Calculated properties

| crystal | symmetry | functional | resistivity × MFP, worst axis [×10⁻¹⁶ Ω m²] |
|---|---|---|---|
| TiRuB | No. 55 | r2SCAN | 90.4 |
| Nb12CuSn3 | No. 47 | r2SCAN | 17.2 |